Simulation summary

| Formula | System | Theory | Remark | Result |
|---|---|---|---|---|
| the gas-phase reaction SiH3(nPr) → SiH4 + propene | - | r2SCAN-D4//PBE0-D3(BJ) | not checked against measurements | reaction enthalpy change, ΔH$_{rxn}$ (298 K) 114.7 kJ mol⁻¹ |
| a Si dangling bond (backed by three N) with Al in place of the Si near the interface of SiO2 on Si3N4 | 2.0 Å into the amorphous Si3N4 from interface 1 | HSE06 | one site in one model; the glass itself may hold the carrier; includes a wider rearrangement of the stack; this method missed its lab check | +2/0 trap level above the valence band edge of amorphous Si$_{3}$N$_{4}$ 0.64 eV |